- amorphous indium gallium zinc oxide with an atomic ratio of In:Ga:Zn = 2:1:3, O atom (bonded to 2 In and 1 Zn; 1.62 Å from the defect) at interstitial H (charge -1; as a hydroxyl; nearest metals Zn at 2.2 Å, In at 2.4 Å, In at 2.6 Å, Zn at 2.7 Å and Zn at 2.8 Å): LAK on r2SCAN geometries (remark: such values missed their lab check; a learned potential made the glass; it may ionize in a larger cell; metals trap two of the electrons, and in HSE06 such forms are almost never as stable as charge +1) electric quadrupole coupling constant C_Q of the O-17 nucleus 3.47 MHz
- amorphous InGaO_x (In/Ga = 1/1), O atom (bonded to 1 In and 2 Ga; 2.85 Å from the defect) at an O vacancy (charge 0; the missing O was bonded to 3 In and 1 Ga; nearest metals Ga at 1.6 Å, In at 2.1 Å, In at 2.3 Å, In at 2.6 Å and In at 3.2 Å): r²SCAN (remark: such values missed their lab check; a learned potential made the glass) electric quadrupole coupling constant C_Q of the O-17 nucleus 4.66 MHz, electric field gradient asymmetry parameter 0.37
- amorphous InZnO_x (In/Zn = 1/3), O atom (bonded to 2 In and 2 Zn at 1.95 to 2.31 Å), defect-free, melt-quenched sample 7: HSE06 on r2SCAN geometries (remark: such values missed their lab check; a learned potential made the glass) electric quadrupole coupling constant C_Q of the O-17 nucleus 1.88 MHz
- amorphous In-Ga-Zn oxide (In:Ga:Zn = 5:1:6), O atom (bonded to 4 Zn; 2.99 Å from the defect) at an O vacancy holding one H (charge -1; as H on metal; the missing O was bonded to 1 In and 2 Zn; nearest metals Zn at 1.9 Å, Zn at 2.0 Å, In at 2.4 Å, In at 2.7 Å and Zn at 2.8 Å): HSE06 on r2SCAN geometries (remark: such values missed their lab check; a learned potential made the glass; metals trap two of the electrons, and in HSE06 such forms are almost never as stable as charge +1) electric quadrupole coupling constant C_Q of the O-17 nucleus -1.57 MHz
- amorphous indium gallium zinc oxide with an atomic ratio of In:Ga:Zn = 3:2:1, O atom (neighbours In at 2.07 Å (which has 6 O), In at 2.16 Å (6 O), In at 2.18 Å (6 O); 2.43 Å from the defect) at an O vacancy holding one H (charge -1; as H on metal; the missing O was bonded to 2 In and 1 Ga; nearest metals Ga at 1.7 Å, In at 1.8 Å, In at 2.2 Å, Ga at 3.1 Å and Ga at 3.4 Å): HSE06 on r2SCAN geometries (remark: such values missed their lab check; a learned potential made the glass; it may ionize in a larger cell; metals trap two of the electrons, and in HSE06 such forms are almost never as stable as charge +1) electric quadrupole coupling constant C_Q of the O-17 nucleus 5.12 MHz, electric field gradient asymmetry parameter 0.09
- amorphous InZnO_x (In/Zn = 2/1), O atom (bonded to 3 In and 1 Zn; 3.70 Å from the defect) at interstitial H (charge +1; as a hydroxyl; nearest metals Zn at 2.4 Å, Zn at 2.5 Å, Zn at 2.5 Å, In at 2.8 Å and Zn at 2.9 Å): HSE06 on r2SCAN geometries (remark: such values missed their lab check; a learned potential made the glass; the sign means little, as η is near 1) electric quadrupole coupling constant C_Q of the O-17 nucleus -3.23 MHz
- amorphous GaZnO_x (Ga/Zn = 1/1), O atom (bonded to 2 Ga and 1 Zn; 3.20 Å from the defect) at an O vacancy holding one H (charge -1; as H on metal; the missing O was bonded to 2 Ga and 1 Zn; nearest metals Ga at 1.7 Å, Ga at 2.0 Å, Zn at 2.2 Å, Ga at 3.6 Å and Ga at 3.6 Å): LAK on r2SCAN geometries (remark: such values missed their lab check; a learned potential made the glass; metals trap two of the electrons) electric quadrupole coupling constant C_Q of the O-17 nucleus 5.58 MHz
- amorphous In-Ga oxide (In:Ga = 2:1), O atom (bonded to 2 In and 1 Ga at 1.88 to 2.55 Å), defect-free, quenched sample 8: HSE06 on r2SCAN geometries (remark: such values missed their lab check; a learned potential made the glass) electric quadrupole coupling constant C_Q of the O-17 nucleus -5.29 MHz
- amorphous InGaO_x (In/Ga = 3/1), O atom (bonded to 4 In; 3.80 Å from the defect) at an O vacancy (charge 0; the missing O was bonded to 4 In; nearest metals In at 1.7 Å, In at 2.2 Å, In at 2.4 Å, In at 2.8 Å and In at 3.3 Å): r²SCAN (remark: such values missed their lab check; a learned potential made the glass; it may ionize in a larger cell) electric quadrupole coupling constant C_Q of the O-17 nucleus -2.67 MHz, electric field gradient asymmetry parameter 0.69
- amorphous InGaO_x (In/Ga = 1/5), O atom (bonded to 1 In and 2 Ga at 1.86 to 2.13 Å), defect-free, melt-quenched sample 8: HSE06 on r2SCAN geometries (remark: such values missed their lab check; a learned potential made the glass) electric quadrupole coupling constant C_Q of the O-17 nucleus 3.95 MHz
- amorphous In-Zn oxide (In:Zn = 1:2), O atom (bonded to 3 In; to 2 In and 1 Zn without the defect; 3.83 Å from the defect) at interstitial H (charge -1; as a hydroxyl; nearest metals Zn at 2.4 Å, Zn at 2.4 Å, In at 2.6 Å, In at 2.7 Å and Zn at 2.7 Å): LAK on r2SCAN geometries (remark: such values missed their lab check; a learned potential made the glass; it may ionize in a larger cell; metals trap two of the electrons, and in HSE06 such forms are almost never as stable as charge +1; includes a lasting rearrangement of the glass) electric quadrupole coupling constant C_Q of the O-17 nucleus -5.55 MHz
- amorphous In2O3, O atom (bonded to 4 In at 2.08 to 2.28 Å) (the higher in coupling of 2 such), defect-free, quenched sample 7: HSE06 on r2SCAN geometries (remark: such values missed their lab check; a learned potential made the glass) electric quadrupole coupling constant C_Q of the O-17 nucleus -2.26 MHz
- amorphous In-Ga-Zn oxide (In:Ga:Zn = 1:3:6), O atom (bonded to 1 In and 3 Zn; 2.65 Å from the defect) at an O vacancy holding two H (charge +2; as one H on metal and a hydroxyl; the missing O was bonded to 3 In and 1 Zn; nearest metals In at 2.2 Å, In at 2.4 Å, Zn at 2.5 Å, In at 3.1 Å and In at 3.2 Å): LAK on r2SCAN geometries (remark: such values missed their lab check; a learned potential made the glass) electric quadrupole coupling constant C_Q of the O-17 nucleus -2.31 MHz
- amorphous In-Zn oxide (In:Zn = 5:1), O atom (bonded to 3 In; 2.88 Å from the defect) at interstitial H (charge +1; as a hydroxyl; nearest metals Zn at 2.4 Å, In at 2.7 Å, In at 2.8 Å, In at 3.0 Å and In at 3.5 Å): r²SCAN (remark: such values missed their lab check; a learned potential made the glass; the sign means little, as η is near 1) electric quadrupole coupling constant C_Q of the O-17 nucleus 5.24 MHz, electric field gradient asymmetry parameter 0.98
- amorphous In-Ga-Zn oxide (In:Ga:Zn = 1:3:2), O atom (bonded to 1 In and 3 Zn; to 1 In and 2 Zn without the defect; 2.77 Å from the defect) at interstitial H (charge -1; as H on metal; nearest metals Ga at 1.8 Å, Zn at 1.8 Å, Zn at 2.8 Å, In at 2.9 Å and Ga at 3.1 Å): r²SCAN (remark: such values missed their lab check; a learned potential made the glass; usually not the lowest form at this charge) electric quadrupole coupling constant C_Q of the O-17 nucleus -2.79 MHz, electric field gradient asymmetry parameter 0.74
- amorphous GaZnO_x (Ga/Zn = 5/1), O atom (bonded to 3 Ga at 1.86 to 1.91 Å), defect-free, melt-quenched sample 4: HSE06 on r2SCAN geometries (remark: such values missed their lab check; a learned potential made the glass) electric quadrupole coupling constant C_Q of the O-17 nucleus 5.59 MHz
- amorphous indium gallium zinc oxide with an atomic ratio of In:Ga:Zn = 1:4:1, O atom (bonded to 1 In and 2 Ga; 3.48 Å from the defect) at an O vacancy (charge +2; the missing O was bonded to 2 Ga and 1 Zn; nearest metals Ga at 2.0 Å, Ga at 2.3 Å, Ga at 2.6 Å, Zn at 2.7 Å and In at 3.4 Å): LAK on r2SCAN geometries (remark: such values missed their lab check; a learned potential made the glass; includes a lasting rearrangement of the glass) electric quadrupole coupling constant C_Q of the O-17 nucleus 5.13 MHz
- amorphous In-Ga-Zn oxide (In:Ga:Zn = 1:2:1), O atom (bonded to 1 In and 2 Ga; 3.45 Å from the defect) at an O vacancy holding one H (charge +1; as H on metal; the missing O was bonded to 1 In, 1 Ga and 1 Zn; nearest metals Zn at 2.0 Å, Ga at 2.0 Å, In at 2.9 Å, Ga at 3.1 Å and Ga at 3.2 Å): r²SCAN (remark: such values missed their lab check; a learned potential made the glass) electric quadrupole coupling constant C_Q of the O-17 nucleus 5.11 MHz, electric field gradient asymmetry parameter 0.65
- amorphous indium gallium zinc oxide with an atomic ratio of In:Ga:Zn = 1:1:2, O atom (bonded to 3 In and 1 Zn at 2.03 to 2.39 Å), defect-free, melt-quenched sample 8: r²SCAN (remark: such values missed their lab check; a learned potential made the glass) electric quadrupole coupling constant C_Q of the O-17 nucleus 1.98 MHz, electric field gradient asymmetry parameter 0.75
- amorphous indium gallium zinc oxide with an atomic ratio of In:Ga:Zn = 5:1:3, O atom (bonded to 2 In and 2 Zn; 3.63 Å from the defect) at interstitial H (charge +1; as a hydroxyl; nearest metals Ga at 2.3 Å, In at 2.5 Å, Ga at 2.8 Å, In at 2.9 Å and Zn at 3.0 Å): r²SCAN (remark: such values missed their lab check; a learned potential made the glass; includes a lasting rearrangement of the glass) electric quadrupole coupling constant C_Q of the O-17 nucleus 2.83 MHz, electric field gradient asymmetry parameter 0.78
- amorphous indium gallium zinc oxide with an atomic ratio of In:Ga:Zn = 2:1:2, O atom (bonded to 1 Ga and 3 Zn; 3.40 Å from the defect) at an O vacancy holding one H (charge -1; as H on metal; the missing O was bonded to 2 In and 2 Zn; nearest metals In at 2.0 Å, Zn at 2.0 Å, In at 2.1 Å, Zn at 2.3 Å and Ga at 3.4 Å): HSE06 on r2SCAN geometries (remark: such values missed their lab check; a learned potential made the glass; it may ionize in a larger cell; metals trap two of the electrons, and in HSE06 such forms are almost never as stable as charge +1) electric quadrupole coupling constant C_Q of the O-17 nucleus -1.58 MHz
- amorphous In-Ga-Zn oxide (In:Ga:Zn = 3:1:1), O atom (bonded to 2 In and 2 Ga; 3.50 Å from the defect) at an O vacancy (charge +2; the missing O was bonded to 2 In and 2 Zn; nearest metals In at 2.0 Å, In at 2.2 Å, Zn at 2.6 Å, Zn at 2.9 Å and Zn at 3.1 Å): r²SCAN (remark: such values missed their lab check; a learned potential made the glass; includes a lasting rearrangement of the glass; the sign means little, as η is near 1) electric quadrupole coupling constant C_Q of the O-17 nucleus 1.81 MHz, electric field gradient asymmetry parameter 0.91
- amorphous GaZnO_x (Ga/Zn = 2/1), O atom (bonded to 2 Ga and 1 Zn; 2.89 Å from the defect) at an O vacancy holding one H (charge +1; as H on metal; the missing O was bonded to 3 Ga; nearest metals Ga at 1.8 Å, Ga at 1.9 Å, Ga at 2.9 Å, Ga at 3.5 Å and Zn at 3.5 Å): LAK on r2SCAN geometries (remark: such values missed their lab check; a learned potential made the glass) electric quadrupole coupling constant C_Q of the O-17 nucleus 4.95 MHz
- amorphous InGaZnO₄ with a low mass density of 4.75 g cm⁻³, O atom (of a hydroxyl; neighbours Zn at 1.93 Å (which has 4 O), In at 2.06 Å (5 O); H at 0.972 Å; 0.97 Å from the defect) at interstitial H (charge -1; as a hydroxyl; nearest metals In at 2.5 Å, Zn at 2.7 Å, Zn at 2.7 Å, In at 3.6 Å and Ga at 3.6 Å): r²SCAN (remark: such values missed their lab check; a learned potential made the glass; metals trap two of the electrons, and in HSE06 such forms are almost never as stable as charge +1) electric quadrupole coupling constant C_Q of the O-17 nucleus -6.82 MHz, electric field gradient asymmetry parameter 0.57